When Zn2TaN3 (Cmc21) (pair: Ta Zn) is calculated with PET-MAD, in a cluster expansion on structures that the potential relaxed and DFT didn't (remark: not scaled to DFT), the ordering energy by a learned potential's cluster expansion, scaled to DFT is 159 meV per atom.